Calculated properties

| formula | symmetry | case | functional | remark | density of states within about 0.2 eV of the Fermi level [states/eV per atom] |
|---|---|---|---|---|---|
| PtSeTe | P21/m | (010) surface, 9.8 Å film | DFT (PBEsol) | - | 0.397 |
| AuScSi | P6̄m2, no. 187 | (112̄0) face, 6.3 Å thick layer | v2-sregTM | - | 0.511 |
| Zn₄Pt₅Zr | P4/mmm, no. 123 | (110) face, 6.1 Å thick layer | HSE06 hybrid DFT | doubtful | 0.242 |
| ZnLa₂Ca | Immm, no. 71 | (001) face, 12.3 Å thick layer | r²SCAN+D3(BJ) | - | 1.262 |
| AuCuIn | I4mm | (100) surface, 8.5 Å film | DFT (PBEsol) | doubtful | 0.368 |
| Zn₄PdHf | P4/mmm, no. 123 | (101) face, 11.5 Å thick layer | r²SCAN+SOC | - | 0.502 |
| TiSTe | P2/m, no. 10 | - | r²SCAN+rVV10 | - | 0.281 |
| Zn₂AuY₃ | P3̄m1, no. 164 | (101̄0) face, 13.0 Å thick layer | DFT (PBEsol) | - | 0.935 |